First-principles data

With RPBE, we obtain for an As• defect bonded to one each of Al, Ga and In near the Al2O3/In0.5Ga0.5As(001) (As-terminated) interface (1.1 Å into the In0.5Ga0.5As from interface 1, the upper As-terminated (001) face of In0.5Ga0.5As against Al2O3, total charge 0, reaction: among the atoms of As• + NH3, a step that breaks As-As and N-H and forms As-H and As-N) (remark: one path at one site in one model; not checked against measurements) a reaction energy of 0.74 eV.
Calculations on vacancy-mediated migration of zirconium in trigonal Ni2Al3 [#164] (substituting for Ni, as a complex with a vacant Ni site) with PBEsol on r2SCAN geometries (remark: the same calculation in r2SCAN missed its lab check; an upper bound) yield an activation energy of diffusion at a fixed vacancy concentration of 1.89 eV.
Calculations on an H atom (neighbours Zn at 1.59 Å (which has 3 O), Zn at 1.68 Å (3 O); nearest O at 2.43 and 2.61 Å) at interstitial H (charge -1; as H on metal; nearest metals Zn at 1.6 Å, Zn at 1.7 Å, Ga at 2.5 Å, Zn at 2.9 Å and Zn at 2.9 Å) in amorphous gallium-zinc oxide (1:2 Ga:Zn) with r2SCAN (remark: such values missed their lab check, which had only other elements; a learned potential made the glass; usually not the lowest form at this charge; includes a lasting rearrangement of the glass) yield a C_Q(²H) of 0.079 MHz and an asymmetry parameter η of the electric field gradient tensor of 0.33.
Calculations on NO adsorbed on the clean In0.5Ga0.5As(110) surface (coverage 0.69 × 10¹⁴ cm⁻², molecular state) with r2SCAN+rVV10 (remark: the alloy is an ordered stand-in; a bond of the surface opens) yield a length of the shortest adsorbate-to-surface O-In bond of 2.33 angstrom, a length of the shortest adsorbate-to-surface N-Ga bond of 2.00 angstrom, a length of the shortest adsorbate-to-surface O-Ga bond of 1.92 angstrom, a length of the shortest adsorbate-to-surface N-As bond of 1.87 angstrom and a largest Δd(N-O) on adsorption of 0.263 angstrom.
Calculations on the aqueous reaction Si(NH2)3-NH2 + HF + H3PO4 (Si–N cleavage, silicon nitride cluster model) (3 additional explicit water molecules, 1 M preassociated etchant, associative pathway) with r2SCAN-D4/SMD//B3LYP-D4 (remark: this method missed its lab check; another of the molecules may react from a side branch more easily; ωB97M-V's Si-N barriers are far below those from measured etch rates) yield an activation free energy at 25 °C (largest rise from the reactants or any earlier minimum, on or off the pathway) of 38.8 kJ mol⁻¹ and a decadic logarithm of the Eyring–Polanyi rate per bond in s⁻¹ at 25 °C with the pre-formed etchant complex at 1 mol dm⁻³ of 6.0.
With r2SCAN on HSE06 geometries, we obtain for iridium at the aluminum position in alpha-Al2O3 [#167] (charge -3, spin 1/2, about C1 symmetry, nucleus: Al with 3 O at 1.79 to 1.81 Å, 2.34 Å from the atom with the most spin) (remark: this charge is never the stable one; the isotropic part lacks core polarization) an a_iso(²⁷Al) of -12.9 MHz and a ²⁷Al anisotropic hyperfine constant b (A∥ = a + 2b) of 0.50 MHz.
With LC-ωPBE-D3(BJ)/SMD//B3LYP-D4 with no outer waters, we obtain for the aqueous conversion of [Cr(C2H5O7P2)(OH)(H2O)3]⁻ (octahedral, quartet, ligand bound by 2 phosphoryl O, protonated at alcohol O and phosphoryl O) to [Cr(C2H4O7P2)(H2O)4]⁻ (octahedral, quartet, ligand bound by 2 phosphoryl O, protonated at alcohol O) (balanced by liquid water; ligand, in any protonation state: 1-hydroxyethane-1,1-diphosphonate) (remark: not checked against measurements) a standard Gibbs free energy change at 25 °C of 6.3 kJ mol⁻¹.
Calculations on a Ga atom (bonded to 4 O; to 5 O without the defect; 2.39 Å from the defect) at an O vacancy holding one H (charge -1; as H on metal; the missing O was bonded to 2 In, 1 Ga and 1 Zn; nearest metals In at 1.8 Å, In at 2.2 Å, Ga at 2.4 Å, Zn at 2.8 Å and Zn at 3.4 Å) in a-In–Ga–Zn–O with cation ratio In:Ga:Zn = 2:1:3 with HSE06 on r2SCAN geometries (remark: such values missed their lab check; a learned potential made the glass; it may ionize in a larger cell; metals trap two of the electrons, and in HSE06 such forms are almost never as stable as charge +1; includes a lasting rearrangement of the glass) yield a ⁷¹Ga quadrupolar coupling constant C_Q of 25.3 MHz.